Q: What does PBEsol+SOC + a Boltzmann-Landauer line model give for a polycrystalline CsCl-type IrAl interconnect line with no liner (trench twice as deep as wide, 295 K, diffuse walls, grains as long as the conductor is wide) (remark: not checked against measurements; some of the line model's inputs missed their lab checks; the functionals differ widely on the bulk resistivity; the grain boundaries' resistance may not be converged)?
A: The resistance per length (8 nm wide trench) is 10600 Ω/μm, the resistance per length (10 nm wide trench) is 5500 Ω/μm, the resistance per length (15 nm wide trench) is 1680 Ω/μm, the resistance per length (20 nm wide trench) is 728 Ω/μm and the resistance per length (50 nm wide trench) is 52.8 Ω/μm.